Crystal, Space group, Case, experiment, Theory, Remark, Result
BaVF6, R-3m, "indium dopant on a vanadium site (In_V), doped with 25% indium", -, r2SCAN, -, a-axis length 7.349 Å; cell parameter along the c axis 7.253 Å; average of the 6 shortest interatomic distances from the doping site 2.079 Å; change in average atomic volume 0.870 %
Ag2Al2Se3S, C2, -, -, r2SCAN, -, electron effective mass m* 0.19 mₑ
GaAl2P2As, Cm, "neutral interstitial copper atom (Cu_i), 36-atom simulation cell, with respect to the elemental phases", -, SevenNet-l3i5 (machine-learned potential), -, ΔEf 0.9 eV
PbCd5S3Se3, Cm, "neutral vacancy on the sulfur sublattice (V_S) (next to 4 Cd), 36-atom simulation cell, with respect to the elemental phases", -, PBEsol, doubtful: it includes the strain energy of another functional's geometry, ΔEf 2.7 eV
Hf3Cu, P4/mmm, "zinc dopant on a copper site (Zn_Cu), site fraction 1/8", -, r2SCAN, -, electronic DOS in a window of about ±0.4 eV centered on the Fermi energy 0.870 states/eV per atom
Sr2TeH2, I4/mmm, "(100) surface, 6.2 Å film", -, r2SCAN+D3(BJ)-ATM+SOC, doubtful: it includes the strain energy of another functional's geometry, surface energy σ 1.1 J/m2
TaMoIr2, P4/mmm, -, -, r2SCAN, -, electronic DOS in a window of about ±0.4 eV centered on the Fermi energy 0.728 states/eV per atom
CaNiO3, R-3c, -, -, PBEsol+DMFT, -, calculated E_gap 0.0 eV
Co3Pt4Ni, I4/mmm, -, -, SOGGA, -, electronic DOS in a window of about ±0.4 eV centered on the Fermi energy 1.241 states/eV per atom; spin polarization P close to the Fermi level -54.03 %; largest local magnetic moment (spin contribution) 1.943 μB
LiCa2NSe, P4/mmm, "neutral antisite lithium on the calcium sublattice (Li_Ca), 40-atom simulation cell", -, HSE12, "doubtful: the run may have ended in a false, metastable or unconverged electronic or spin state", calculated largest eigenvalue gap in the neighborhood of the Fermi level 2.121 eV; total spin moment ms of the cell 0.500 μB; largest local magnetic moment (spin contribution) 0.115 μB
Y3PdZn2(110) surface, P4/mmm, film 7.5 angstroms in thickness, -, r2SCAN+SOC, -, electron work function 3.4 eV
Ba4SrGaAl5, P-6m2, "neutral antisite aluminum on the barium sublattice (Al_Ba) (14-fold site), 44-atom simulation cell", -, PBEsol, -, electronic DOS in a window of about ±0.4 eV centered on the Fermi energy 0.652 states/eV per atom
Hg3Se2Te(010) surface, Cc, film 13.3 angstroms in thickness, -, HSE06, -, valence band maximum below the vacuum level 5.5 eV
HfMoN, P4/nmm, -, -, HSE06, -, average volume per atom 13 Å³ per atom
Mo3Ge4Si2, C2/m, "gallium dopant on a germanium site (Ga_Ge) (next to 3 Ge, 5 Mo and 2 Si), site fraction 1/12", -, r2SCAN, -, substitution energy E_sub -0.2 eV
VPt4Pd2(110) surface, C2/m, film 3.5 angstroms in thickness, -, PET-MAD-S 1.6 (machine-learned potential), -, surface energy σ 2.0 J/m2
orthorhombic barium titanate, -, "sodium dopant on a titanium site (Na_Ti), site fraction 1/8", "undoped BaTiO3 (tetragonal, P4mm): band gap = 3.2 eV (approximate)", HSE06, "doubtful: the run may have ended in a false, metastable or unconverged electronic or spin state", calculated largest eigenvalue gap in the neighborhood of the Fermi level 1.947 eV; calculated HOMO-LUMO energy gap ΔEHL 0.000 eV; largest local magnetic moment (spin contribution) 0.694 μB
TaMo2B2, P4/mbm, -, -, PET-OMat-S (machine-learned potential), -, average volume per atom 12 Å³ per atom
Mo3Al8, C2/m, "V substituting for Mo (11-fold site), 1 in 9", -, BLYP, doubtful: it includes the strain energy of another functional's geometry, substitution energy E_sub 0.6 eV
Zn2AlNO2(100) surface, Cmc21, film 9.5 angstroms in thickness, -, HSE06, -, calculated E_gap 3.5 eV
Sr2In, P31m, "neutral vacancy on the indium sublattice (V_In) (9-fold site), 27-atom simulation cell", -, HSEsol, -, electronic DOS in a window of about ±0.4 eV centered on the Fermi energy 0.543 states/eV per atom
Y4CuIn(100) surface, P21/m, film 10.4 angstroms in thickness, -, r2SCAN, -, surface energy σ 1.1 J/m2
Ti3Mo2Zn(101) surface, P4/mmm, film 9.0 angstroms in thickness, -, r2SCAN, -, average nearest-neighbor distance ⟨dNN⟩ 2.586 Å; z_max − z_min of the slab's atomic positions 7.562 Å; minimum interatomic distance 2.460 Å
La2YGaN, P4/mmm, "neutral Y vacancy, 30-atom cell", -, r2SCAN, -, electronic DOS in a window of about ±0.4 eV centered on the Fermi energy 0.475 states/eV per atom
Y6ScInN8, P2/m, "silicon dopant on a nitrogen site (Si_N) (site 3 of 4), site fraction 1/16", -, SevenNet-l3i5 (machine-learned potential), -, substitution energy E_sub 3.7 eV
GeSiS3, P21/c, "2D sheet, 2-layer stack", -, LDA, -, valence band maximum below the vacuum level 6.0 eV
HfTiTaPd(110) surface, P4mm, film 6.8 angstroms in thickness, -, r2SCAN, -, average nearest-neighbor distance ⟨dNN⟩ 2.708 Å; z_max − z_min of the slab's atomic positions 4.813 Å; minimum interatomic distance 2.593 Å
Pt2Te(0001) surface, P63/mmc, film 8.7 angstroms in thickness, -, PBEsol, -, surface energy σ 2.1 J/m2
Ti6Rh7Al16, Fm-3m, -, -, LDA, -, electronic DOS in a window of about ±0.4 eV centered on the Fermi energy 0.565 states/eV per atom
NbVB, I4/mmm, "neutral vacancy on the boron sublattice (v_B), 30-atom simulation cell, with respect to the elemental phases", -, PET-OMat-S (machine-learned potential), -, ΔEf 3.1 eV
NbW2Mo3(010) surface, Cmmm, film 14.2 angstroms in thickness, -, r2SCAN, -, electron work function 3.8 eV
Au2Cu13, P-1, "lithium dopant on a gold site (Li_Au), site fraction 1/4", -, LDA, -, electronic DOS in a window of about ±0.4 eV centered on the Fermi energy 0.286 states/eV per atom